1. HfS2 (P-3m1) with Ta on 4.17% of the Hf sites (6.2×10²⁰ cm⁻³), bulk layered crystal, periodic array of neutral dopants, at the undoped r2SCAN+rVV10 lattice, site symmetry -3m, no spin-orbit coupling: r2SCAN on r2SCAN+rVV10 geometries (remark: not checked against measurements; another form is close in energy, and other methods may prefer it; its carriers are neither clearly free nor bound) mean energy of the majority-spin Ta d level in the conduction band relative to the VBM 1.50 eV, E_min(Ta d, majority spin, CB) − E_VBM 1.32 eV, top of the tantalum d level, majority spin, in the conduction band, above the valence band edge 1.53 eV, occupation of the Ta d level in the conduction band in the majority-spin channel 1.0 %, Ta character of the majority spin Ta d-derived conduction-band level 40 %